Computed values

When Cu3Ni3Sb2 (#69) is calculated with MACE-MPA-0 (machine-learned potential) (remark: doubtful: the cell and its end members may not have kept one structure), the enthalpy of mixing ΔH_mix from the Pm-3m end members Ni3Sb and Cu3Sb is 9.530 meV/atom.